Calculated properties

With PBE+D3(BJ), we obtain for a 2D form of ordered Ga0.5Al0.5Te (remark: doubtful) an ionization potential (IP) of 5.4 eV. With HSE06@PBE, we obtain for ordered Cd0.5Hg0.5S in P-4m2, no. 115 ([110], [001] shear strain component = +6.75%) a computed energy band gap of 1.0 eV. With DFT (LDA), we obtain for ReMoO6 in P4/mnc, no. 128 a Hill-averaged shear modulus G_H of 121.9 GPa, a Young's modulus (Voigt–Reuss–Hill average) of 268.1 GPa, an ω_max(Γ) of the simulation cell of 1035 1/cm, an energy relative to the ordered P4212 structure of -10.46 meV/atom, a Poisson's ratio (Voigt–Reuss–Hill average) of 0.099 and a speed of sound (longitudinal, polycrystalline) of 6.764 km/s. With PBE0@PBE, we obtain for rutile hafnium oxide a computed energy band gap of 6.5 eV. Experiment gives HfO2 (amorphous) a band gap of 5.7 eV (electron energy loss spectroscopy). Calculations on NbMoSe2Te2 in P2/m, no. 10 with DFT-PBE yield a formation enthalpy of -0.5 eV atom⁻¹. Calculations on RuPdGeSi in P4mm, no. 99 with DFT-PBE yield a formation enthalpy of -0.3 eV atom⁻¹. With DFT-PBE, we obtain for Sr2HfZrO6 in C2/m, no. 12 (remark: doubtful) a m_h* (harmonic average over directions) of 2.250 m_e. Calculations on MgCd2Co3O6 in P3m1 with DFT-PBE yield a maximum atom-resolved spin moment of 2.575 μ_B. With DFT-PBEsol, we obtain for InGa3P4 in R3m an effective mass of electrons of 0.12 m_e. Calculations on YB6 in Pm-3m with r2SCAN+rVV10 yield an electronic density of states near the Fermi level (within about 0.2 eV) of 0.116 states/eV per atom. Calculations on C15 Laves phase BaPd2 in Fd-3m, no. 227 (+0.8% equibiaxial strain in (001)) with RPBE yield a strain energy E_s of 0.543 meV/atom and an average in-plane normal stress (+ tensile, − compressive) of 0.472 GPa. With MACE-MPA-0 (machine-learned potential), we obtain for InScAl2O6 in P21/c an incompressibility of 127 GPa. Calculations on Sr2CrTeO6 in P-1 with PBE+U yield a volume per atom of 13 Å3/atom. Calculations on NbTiSe3Te in P3m1, no. 156 (+0.75% equibiaxial strain in (0001)) with rev-vdW-DF2 yield a volume per atom of 23 Å3/atom. Calculations on ScInSi2O7 in C2, no. 5 with DFT-PBE yield a shortest center-to-vertex distance in the Sc coordination polyhedron of 2.101 Å and a largest Sc–ligand distance in the first coordination shell of 2.198 Å. Calculations on TaBiS5 in Pm with DFT-PBEsol (remark: doubtful: it includes the strain energy of another functional's geometry) yield a formation enthalpy of -0.3 eV atom⁻¹. With MACE-MPA-0 (machine-learned potential), we obtain for SrCaHf2O6 in I-42m, no. 121 (remark: without LO-TO splitting) an ω_max(Γ) of 799 1/cm. With HSE06@PBE, we obtain for a 2D form of Hf2TeSeS2 an ionization potential (IP) of 6.0 eV. With DFT-PBEsol, we obtain for ordered Ga1.5Al0.5O3 in R3, no. 146 ([11-20] axis strained uniaxially by +1.2%) (remark: doubtful) a m_h* (harmonic average over directions) of 1.454 m_e. Calculations on Sb2PI in R-3m, no. 166 (at a pressure of 4.5 GPa) with PET-OMat-S (machine-learned potential) yield a volume per atom of 25 Å3/atom. Calculations on LiCa3MgB3N6 in R-3m, no. 166 (+3.6% equibiaxial strain in (0001), other strain components zero) with DFT-PBEsol yield a strain energy E_s of 21.40 meV/atom and an average in-plane normal stress (+ tensile, − compressive) of 7.414 GPa. Calculations on a 2D form of molybdenum ditelluride with DFT (LDA) yield a computed energy band gap of 1.2 eV. Calculations on SrCaTiZrO6 in F-43m with TPSS (remark: doubtful) yield a m_h* (harmonic average over directions) of 1.225 m_e. With MACE-MPA-0+D3(BJ) (machine-learned potential), we obtain for ordered Ga0.25Al0.75As in Pm, no. 6 ([001], [100] shear strain component = +0.75%) a strain energy E_s of 0.109 meV/atom and a shearing stress of 0.203 GPa.